r²SCAN+rVV10 run on α-cristobalite SiO2(101) with 4.9 single silanols per nm², band of the O-H stretch of hydrogen-bonded OH bonded to Hf (one mode per cell) at the reacting site after the step O-Hf(C5H5)2Cl* + H2O → O-Hf(C5H5)2(OH)* + HCl (earlier: HfCp2Cl2 binds at O-H and loses Cl as HCl), 1.6 nm² cell (remark: the product may have lower forms) finished: average length of the bonds undergoing the stretching vibration = 0.968 angstrom, bond-projected interatomic force constant in Cartesian coordinates = 47.1 eV/Å², H···O hydrogen bond distance = 2.16 angstrom
r²SCAN+rVV10 run on Si0.5Ge0.5(100), with OH on each dimer's Si and H on its Ge, on alternate sides of the row, band of the antisymmetric C-H stretch of CH3 bonded to N (the lower in wavenumber of 2 such; 8 modes per cell) at the reacting site after the step O-H* + Hf(NMe2)4 → O-Hf(NMe2)3* + HNMe2, lateral cell size 1.2 nm² (remark: one random arrangement of the alloy; the product may have lower forms) finished: average length of the bonds undergoing the stretching vibration = 1.101 angstrom, bond-projected interatomic force constant in Cartesian coordinates = 27.5 eV/Å²
PBEsol run on otherwise H-covered Si(110), band of the Si-H stretch of SiH bonded to three Si (one mode per cell) beside the reacting site before the step SiH3CH3(g) → SiH2CH3* + H* (at two bonded surface atoms (bare Si and bare Si)), 1.3 nm² cell finished: average length of the bonds undergoing the stretching vibration = 1.507 angstrom
r²SCAN+rVV10 run on hydroxylated bixbyite Y2O3(111), with 3.1 bridging OH per nm², band of the Y-O stretch of O bonded to Mo and Y (mixed with the Mo-Cl stretch of Cl bonded to Mo; one mode per cell) at the reacting site after the step O-H* + MoO2Cl2 → O-MoO2Cl* + HCl, 1.9 nm² cell (remark: the product may have lower forms) finished: average length of the bonds undergoing the stretching vibration = 2.419 angstrom, bond-projected interatomic force constant in Cartesian coordinates = 1.1 eV/Å², band composition (share of the assigned motion) = 72 %